Calculated properties

V3AsTe3 (P63/m)
functional: r²SCAN
electron density of states mass: 7.5 m_e
effective density of conduction states at 300 K: 5.1e+20 per cm³
distance to the next conduction band of its spin: 0.00 eV
hole mass: 1.2 m_e
hole density of states mass: 3.5 m_e
effective density of valence states at 300 K: 1.7e+20 per cm³

Cs3Ge2Cl7 (No. 139)
functional: r2SCAN+rVV10
nearest neighbours (Ge–Cl): 2.61 Å
nearest neighbours (Cs–Cl): 3.44 Å

La6Co13Sb (No. 140)
functional: r²SCAN
nearest neighbours (Co–Co): 2.37 Å
nearest neighbours (La–Co): 3.00 Å
nearest neighbours (La–Sb): 3.42 Å

Hg2USe2 (No. 12)
functional: r2SCAN+rVV10
mean Bader charge (Hg): 0.08 e
mean Bader charge (U): 1.90 e
mean Bader charge (Se): -1.03 e

LiPa2UO8 (F222)
functional: r2SCAN shifted to the HSE06 gap
onset of direct absorption at 1 per μm: 3.12 eV
calculated onset above band gap: 0.14 eV
onset of direct absorption at 10 per μm: 5.28 eV
direct absorption at 589 nm: 0.00 per μm
efficiency of an ideal solar cell 0.5 μm thick by direct absorption: 2.8 %

Tl3OsBr7 (No. 1)
functional: HSE06
calculated band gap: 1.29 eV

ScTiSi (P-62m)
functional: r²SCAN
states at the Fermi level: 0.74 per eV per atom

CsRbGeTeS2 (No. 12)
functional: r2SCAN+rVV10
energy above hull: 34 meV/atom
cohesive energy: 3.38 eV/atom
density: 3.68 g/cm³
formation energy with spin-orbit coupling: -0.996 eV/atom

EuB12H12 (No. 159)
functional: r²SCAN
mean Bader charge (Eu): 1.61 e
mean Bader charge (B): 0.50 e
mean Bader charge (H): -0.63 e

BaCaAg4In2 (No. 166)
functional: r²SCAN
formation energy: -0.29 eV per atom

vanadium beryllide (No. 139)
functional: r²SCAN
colour CIELAB (L*): 74
colour CIELAB (a*): 2
colour CIELAB (b*): -2
colour CIELAB (C*): 3

C24H12Cl4N4O2S8 (No. 2)
functional: r2SCAN+rVV10
nearest neighbours (H–N): 1.04 Å
nearest neighbours (C–H): 1.08 Å
nearest neighbours (C–O): 1.26 Å
nearest neighbours (C–N): 1.33 Å
nearest neighbours (C–C): 1.34 Å
nearest neighbours (C–Cl): 1.72 Å

LaMgZn (No. 51)
functional: r²SCAN
formation energy: -0.22 eV per atom

SrLaGa (No. 63)
functional: r²SCAN
log moment slope with log volume: 0.73
hydrostatic bulk modulus: 22.8 GPa

CsCuO2 (No. 63)
functional: r2SCAN shifted to the HSE06 gap
refractive index at long wavelengths: 1.86
electronic permittivity: 3.46
refractive index at 589 nm: 1.94
birefringence at long wavelengths: 0.486
birefringence at 589 nm: 0.593
Abbe number: 14

C6HF3N4 (No. 19)
functional: r2SCAN+rVV10
distance to the next valence band: 0.00 eV